Simulation summary

SCAN gives TaHf (P4/mmm, no. 123) a volume per atom of 19.4 Å³/atom.
GGA-PBEsol predicts that ZnMgAs<sub>2</sub>O<sub>7</sub> (C2, no. 5) (C2 order with 33% unlike pairs) (remark: doubtful: the cells may differ in a second way, such as a distortion that only some of them made, so their differences needn't come from the stated change) has a volume per atom of 11.8 Å³/atom.
rigid-ion Morse (force field) predicts that SnZnO<sub>3</sub> (R32, no. 155) (at 7.5 GPa) has a volume per atom of 10.7 Å³/atom.
GGA-PBEsol predicts that GaSbAs<sub>2</sub> (R3m, no. 160) has a volume per atom of 26.0 Å³/atom.